Crystal  Case  Theory  Relative energy of the α-NaFeO2-type form by the RPA [meV per atom]  Absolute RPA energy difference from the α-NaFeO2-type form [meV per atom]
chalcopyrite ZnGeSb2  type: NaFeO2  the RPA on a second structure type (on r²SCAN's orbitals)  193  193